Computed values

Ag_5 on clean RuAl(110), most stable horizontal arrangement
functional: DFT-PBEsol
minimum Ag–Ag distance within the cluster: 2.83 Å
shortest interatomic distance to Al in the surface: 2.59 Å
sum of the Bader charges of the cluster atoms: -0.95 e
cluster net spin magnetic moment from Hirshfeld analysis: 0.0 μ_B
cluster–support adhesion energy, E<sub>adh</sub> (gas-phase cluster fixed in the adsorbed geometry as reference, positive for binding): 8.45 eV

3-atom Ag cluster on the β-Si<sub>3</sub>N<sub>4</sub>(10-10) surface with NH<sub>2</sub> and NH groups at 4.5 and 4.5 per nm², respectively, most stable horizontal arrangement
functional: r2SCAN+rVV10
minimum Ag–Ag distance within the cluster: 2.65 Å
shortest interatomic distance to N in the surface: 2.29 Å
sum of the Bader charges of the cluster atoms: -0.10 e
cluster net spin magnetic moment from Hirshfeld analysis: 0.7 μ_B
cluster–support adhesion energy, E<sub>adh</sub> (gas-phase cluster fixed in the adsorbed geometry as reference, positive for binding): 2.55 eV